{"compound": "Ti6C2O", "space_group": "P42/mnm", "system": "(001) surface, sites: 1", "method": "RPA, on RPBE's structures", "adsorption energy of H in the RPA [eV]": -1.12}